First-principles data

Q: What does DFT-r2SCAN give for BaSr<sub>2</sub>Ga<sub>2</sub>Al<sub>3</sub> (P6<sub>3</sub>/mmc, hexagonal)?
A: The Al 3p electron count per atom (filled states) is 2.4 and the mean energy of the filled aluminum 3p states measured from the Fermi level is -2.74 eV.

Q: What does DFT-r2SCAN give for Ti<sub>5</sub>Cr (Cmmm, orthorhombic)?
A: The maximum integrated spin magnetization within an atomic sphere is 3.18 Bohr magnetons.